SnGa2Pd3Sr3 (space group #46) | optB88-vdW | density of states within about 0.4 eV of the Fermi level: 0.506 states/eV per atom
Pd4ZrV2Ge2Si2 (space group #71) | TM | density of states within about 0.4 eV of the Fermi level: 0.630 states/eV per atom | spin polarisation near the Fermi level: 14.41 % | largest spin moment on one atom: 1.274 μB
Ni2CrCa5O8 (space group #123) | DFT-r2SCAN | density of states within about 0.4 eV of the Fermi level: 0.160 states/eV per atom | spin polarisation near the Fermi level: -47.89 % | largest spin moment on one atom: 2.822 μB
Zr2MnCu (space group P4/mmm), P4/mmm order with 67% unlike pairs | DFT-PBEsol | density of states within about 0.4 eV of the Fermi level: 0.977 states/eV per atom | energy relative to the P4/mmm order with 33% unlike pairs: 36.45 meV/atom
NbSe2 (space group #12) | TASK | density of states within about 0.4 eV of the Fermi level: 0.503 states/eV per atom
AlHf7C2N2 (space group #25), +3% isotropic strain within the (001) plane | DFT (LDA) | density of states within about 0.4 eV of the Fermi level: 0.515 states/eV per atom
Fe9PdPt2 (space group #123) | DFT-PBEsol | density of states within about 0.4 eV of the Fermi level: 1.219 states/eV per atom | spin polarisation near the Fermi level: -33.73 % | largest spin moment on one atom: 2.637 μB
MoRuIrO6 (space group P-3m1) | rMS-RPBEl (remark: doubtful: the run may have ended in a false, metastable or unconverged electronic or spin state) | density of states within about 0.4 eV of the Fermi level: 0.665 states/eV per atom | largest spin moment on one atom: 0.000 μB
Ag4V (space group #12) | DFT (LDA) | density of states within about 0.4 eV of the Fermi level: 0.754 states/eV per atom | largest spin moment on one atom: 2.434 μB
Ni3ZrSi2 (space group #12) | HISS | density of states within about 0.4 eV of the Fermi level: 0.365 states/eV per atom
Mg3AuRh4 (space group #141), at 5 gigapascals | mBEEF | density of states within about 0.4 eV of the Fermi level: 0.760 states/eV per atom
RuCo3Rh8Mo4 (space group #8) | DFT-PBEsol | density of states within about 0.4 eV of the Fermi level: 0.796 states/eV per atom | spin polarisation near the Fermi level: 0.75 % | largest spin moment on one atom: 0.702 μB
Ni12Pt3Mn (space group #123) | DFT-HSE06 | density of states within about 0.4 eV of the Fermi level: 0.405 states/eV per atom | spin polarisation near the Fermi level: -52.72 % | largest spin moment on one atom: 3.914 μB
MoWTa2Se8 (space group #187), -0.8% uniaxial strain parallel to [11-20] | r2SCAN+D3(BJ) | density of states within about 0.4 eV of the Fermi level: 0.347 states/eV per atom | energy relative to the unstrained cell: 0.751 meV/atom | uniaxial stress, positive in tension: -1.356 GPa
Al7Rh2Pt5 (space group #65) | DFT-PBEsol | density of states within about 0.4 eV of the Fermi level: 0.395 states/eV per atom
AsO2 (space group #229) | rev-vdW-DF2 | density of states within about 0.4 eV of the Fermi level: 0.568 states/eV per atom